Calculated properties

1. (PH4)(PO2F2) [Cmme]: r2SCAN+rVV10 heat of formation -1.34 eV atom⁻¹
2. IrSeBr [P21/m]: r2SCAN+D4 net magnetic moment μ 0.00 μB per atom